Calculated properties

* Ti3Co5Al2 (space group P4/mmm): LDA+SOC DOS near EF (about ±0.2 eV) 0.932 states/eV per atom, maximum spin magnetic moment on a single atom 0.517 μ_B, max. abs. orbital moment on a single atom 0.018 μ_B
* HfNbCGe (space group P-3m1, #164), +1.2% biaxial strain in the (11-20) plane: DFT (r2SCAN) DOS near EF (about ±0.2 eV) 0.367 states/eV per atom, strain-induced change in total energy 4.158 meV atom⁻¹, ⟨σ∥⟩ (tension positive) 3.703 GPa
* BaAgIn6 (space group P4/mmm): DFT (r2SCAN) DOS near EF (about ±0.2 eV) 0.268 states/eV per atom
* CuAlF5 (space group Immm, #71): DFT (PBEsol) DOS near EF (about ±0.2 eV) 0.255 states/eV per atom, spin polarization P close to the Fermi level -99.99 %, maximum spin magnetic moment on a single atom 0.761 μ_B
* SrLa2Cu3Ag3 (space group P-62m, #189), +0.8% uniaxial strain along [11-20]: DFT (PBEsol) DOS near EF (about ±0.2 eV) 0.649 states/eV per atom, strain-induced change in total energy 0.209 meV atom⁻¹, σ_uniaxial (tensile > 0) 0.347 GPa
* Zr5MnRh4 (space group P4/mmm, #123), on the lattice of Ti5MnRh4: r2SCAN+rVV10 DOS near EF (about ±0.2 eV) 0.653 states/eV per atom
* Hf4ZrIr5 (space group P4/mmm), on the lattice of Hf4ZrCo5: DFT (r2SCAN) (remark: doubtful) DOS near EF (about ±0.2 eV) 0.761 states/eV per atom
* Co4ZnIn3 (space group P4/mmm, #123): DFT (PBEsol) DOS near EF (about ±0.2 eV) 0.665 states/eV per atom, isotropic shear modulus μ (Hill approximation) 69.05 GPa, VRH-averaged elastic modulus E 181.3 GPa, C11 213.7 GPa, C12 132.3 GPa, C13 136.6 GPa
* PuNi5 (space group P6/mmm, #191), +1% biaxial strain in the (0001) plane: DFT (PBEsol) (remark: doubtful) DOS near EF (about ±0.2 eV) 2.221 states/eV per atom, spin polarization P close to the Fermi level 81.50 %, maximum spin magnetic moment on a single atom 4.508 μ_B, strain-induced change in total energy 2.639 meV atom⁻¹
* TiAu2In (space group P4/mmm): PBEsol+SOC DOS near EF (about ±0.2 eV) 0.584 states/eV per atom, maximum spin magnetic moment on a single atom 0.605 μ_B, max. abs. orbital moment on a single atom 0.029 μ_B
* Cu3GeO4 (space group I-42m): DFT (PBEsol) DOS near EF (about ±0.2 eV) 0.668 states/eV per atom, spin polarization P close to the Fermi level -65.36 %, maximum spin magnetic moment on a single atom 0.271 μ_B
* CsTaBr3 (space group P63/mmc, #194), on the lattice of CsTaCl3: DFT (PBEsol) (remark: doubtful: the k-mesh, or the interpolation on it, may be too coarse) DOS near EF (about ±0.2 eV) 0.282 states/eV per atom